Si: silicon with 1 Al, 1 Si and 1 H added, in charge state +2, structure 8c13a0 | PBEsol | energy from the start -0.25 eV